H_i defect in amorphous In-Ga-Zn oxide, cation ratio In:Ga:Zn = 1:1:2 was studied in HISS (remark: a learned potential made the glass; not checked against measurements; in r2SCAN it would probably ionise first at some sites), where its standard deviation over sites of the lowest single-hop migration barrier for H moving between metal atoms, charge state -1 equals 0.39 eV. Within DD-PBE0 + transition-state theory with r²SCAN prefactors, two H trapped at one O vacancy in amorphous In–Ga–Zn–O with an In:Ga:Zn cation ratio of 10:1:1 (mean over sites) (remark: a learned potential made the glass; not checked against measurements; a larger cell would probably lower r2SCAN's barrier at most sites) is found to have a decimal logarithm of the per-second rate of the lowest-barrier step from two metal-bonded H to H$_2$ at 100 °C, charge 0 of -4.1, a decimal logarithm of the per-second rate of the lowest-barrier step from two metal-bonded H to H$_2$ at 250 °C, charge 0 of 0.9 and a decimal logarithm of the per-second rate of the lowest-barrier step from two metal-bonded H to H$_2$ at 400 °C, charge 0 of 3.7. Within r²SCAN+rVV10, initially clean Ni(100) after adsorption of 12.5 N atoms per nm² (0.96 nm² cell) (remark: a lower structure may exist; a rebuilt layer, which a real surface needn't reach; from a provisional projection; its electronic state is in doubt; the slab may be too thin) is found to have a ⟨ICOHP⟩ of intact Ni–Ni back bonds, before modification, surface Ni sites taking up 1 added N of -1.01 eV and a final-state average ICOHP of the unbroken back bonds to Ni of surface Ni atoms having 1 added N neighbours of -0.81 eV. Within DD-r²SCAN, an interstitial fluorine atom in InGaZnO$_4$ (indium gallium zinc oxide) [P2/m] (with its cations ordered, in its lowest form at each charge) (remark: not checked against measurements) is found to have a lowest principal elastic dipole moment at charge -1 and E$_F$ = E$_v$ (positive sign: defect expands the lattice) of 2.1 eV, a second-largest principal value of the elastic dipole tensor P$_{ij}$ at q = -1 with the Fermi level at the valence band edge (positive sign for expansion) of 9.9 eV and a largest principal value of the elastic dipole tensor in charge state -1 with the Fermi level at the VBM (positive for lattice expansion) of 13.7 eV. Within PBE0-D3(BJ)//ωB97X-D3(BJ), the gas-phase addition reaction of MoO$_2$I$_2$ with SiH$_4$ giving MoO(SiH$_3$)(OH)I$_2$ (remark: not checked against measurements) is found to have a ΔH$_{rxn}$ at 298 K of 19.9 kJ/mol. An O atom (bonded to 2 Si at 1.61 to 1.62 Å with an angle of 136°; 2.1 Å from the defect's centre; 0.3 Å into the Si from the interface) at a regular Si-Si bond with added Cl (charge +1; 1.5 Å into the Si from the interface) in a stack of SiO2 on Si(001) (model 2) was studied in PBEsol ΔSCF on HSE06 geometries (remark: atoms' shifts narrowly missed their lab check; one small model of the interface; the named bond stays whole, and another breaks; includes this model's interface dipole), where its O 1s binding energy shift relative to the average inside the defect-free amorphous SiO$_2$ equals -0.32 eV, its initial-state component of the O 1s binding-energy shift, referenced to the average peak position inside the pristine a-SiO$_2$ equals 0.65 eV and its final-state contribution to the O 1s core-level shift relative to the mean line inside defect-free amorphous SiO$_2$ equals -0.97 eV. an isolated pair of neutral C and I atoms (lowest electronic state found, classical scattering by the repulsive part of the potential, by centre-of-mass energy) was studied in scalar-relativistic CCSD(T) (remark: not checked against measurements), where its σ$_m$ at 100 eV equals 3.09 Å², its σ$_m$ at 300 eV equals 1.72 Å², its σ$_m$ at 1000 eV equals 0.805 Å² and its σ$_m$ at 3000 eV equals 0.345 Å². the isolated neutral Cl–La diatomic system (lowest electronic state found, spin-unrestricted) was studied in scalar-relativistic r²SCAN, where its net unpaired electron count at an internuclear distance of 0.7 Å equals 0.00, its net unpaired electron count at an internuclear distance of 0.9 Å equals 0.00, its net unpaired electron count at an internuclear distance of 1 Å equals 4, its net unpaired electron count at an internuclear distance of 1.1 Å equals 4, its net unpaired electron count at an internuclear distance of 1.2 Å equals 4 and its net unpaired electron count at an internuclear distance of 1.4 Å equals 2.